We ran PET-OMat-S (machine-learned potential) on SnSi3O8 (space group R3m) (at 2.5 GPa) and found that its volume is 19.4 Å³ per atom.